Calculated properties

Calculations on SiC (P3m1) (-0.75% biaxial strain in the (0001) plane) with GFN1-xTB (tight binding) yield a computed VBM–CBM gap of 2.20 eV. Experiment gives unstrained SiC (α, P63mc) a band gap of 2.99 eV (300 K, indirect).

Calculations on PbLa₂ (P6₃/mmc, hexagonal) with DFT (PBE) yield a DOS within ~0.2 eV of EF of 1.823 states/eV per atom, a Hill shear modulus of 16.60 GPa, a modulus of elasticity (Hill average) of 44.19 GPa, a C11 of 63.35 GPa, a C12 of 40.98 GPa and a C13 of 26.37 GPa.

Calculations on Sc2InGaSe6 (R3) (-2% biaxial strain in the (0001) plane) with DFT (PBE) (remark: doubtful: the gap is so narrow that the bands may be inverted) yield an effective mass of electrons of 0.48 m₀.

With DFT (PBE), we obtain for RuNb (P4/mmm, tetragonal) (uniaxial strain ∥ [110]: +1%, transverse dimensions constant) a lowest ω_opt(Γ) (< 0 if imaginary) of 127.6 cm⁻¹.

With DFT (PBE), we obtain for VMoC (P3m1) (-1% biaxial strain in the (11-20) plane) a computed VBM–CBM gap of 0.00 eV. In the lab, unstrained VMoC (hexagonal) shows a band gap of 0 eV (a metal, no gap).

Calculations on CoSi (Fm3̄m, cubic) with revPBE yield a DOS within ~0.2 eV of EF of 0.767 states/eV per atom, an average electron speed at the Fermi level of 4.238 10⁵ m/s and a ΔE relative to P213 of 696.8 meV/atom.

With DFT (PBE), we obtain for ScAuTe₂ (R3m, rhombohedral) a crystal density of 6.020 g/cm3, an average nearest-neighbour interatomic distance of 2.772 angstrom, a unit-cell parameter a of 4.497 angstrom, a lattice parameter c of 23.49 angstrom and an avg. NN distance at the Sc site (4 neighbors) of 2.845 angstrom.

Calculations on V₂In₂O₃S₃ (C2, monoclinic) (FM ordering) with DFT (PBE) yield a total magnetic moment per atom of 0.39 μ_B/atom.

With rigid-ion Morse (force field), we obtain for ordered Sn₀.₅Si₀.₅O₂ (P2, monoclinic) ((010) in-plane biaxial strain of +0.8%) a strain energy Es of 0.567 meV/atom and an average in-plane stress (tensile positive) of 0.744 GPa.

With DFT (LDA), we obtain for MgCuPb₂O₄ (P4/mmm, tetragonal) a DOS within ~0.2 eV of EF of 0.206 states/eV per atom.

With PET-OMAD-S (machine-learned potential), we obtain for rock-salt TiN (biaxially strained by +2.25% in the (001) plane, cell otherwise fixed) a strain energy Es of 19.59 meV/atom and an average in-plane stress (tensile positive) of 13.85 GPa.

With hybrid DFT (HSE06), we obtain for MnO (P4₂/mmc, tetragonal) (remark: not the ground state) a maximum atom-resolved spin moment of 3.096 Bohr magnetons. Experimentally, MnO (Fm-3m) has an ordered moment of 5 μB (for Mn, neutron diffraction).

With DFT (LDA), we obtain for In2GaSe3 (C2/m) an effective mass of electrons of 0.17 m₀.

Calculations on Sr2MgWO6 (I4/m) with DFT (PBEsol) yield a computed VBM–CBM gap of 3.02 eV. Experimentally, it has an optical gap of 3.6 eV (onset of absorption, approximate).

With LAK, we obtain for In3NAs2 (P3m1) (on the lattice of In3NP2) a DOS within ~0.2 eV of EF of 0.079 states/eV per atom.

With DFT (PBEsol), we obtain for Mn3Se2 (P4mm) (+2.25% shear strain between [100] and [001]) a DOS within ~0.2 eV of EF of 0.766 states/eV per atom, a spin polarisation near the Fermi level of -29.76 %, a maximum atom-resolved spin moment of 2.492 Bohr magnetons, a strain energy Es of 0.997 meV/atom and a shear stress of 0.934 GPa.